Calculated properties

[r2SCAN+rVV10] CdCl2-type cobalt chloride (R-3m), sheet, 2 layers thick: cleavage energy = 0.23 J/m²
[PBE+D3(BJ)] AsSbSe2Te (R3m), sheet, 3 layers thick: cleavage energy = 0.46 J/m²